- Cu at a (11-22)[1-100] STGB in hcp Ru, 1.06 solute atoms/nm²: RPBE (remark: the same calculation in r2SCAN missed its lab check) segregation energy at the most favorable segregation site, referenced to the lowest-energy bulk Ru site (negative means segregation is favorable) -0.24 eV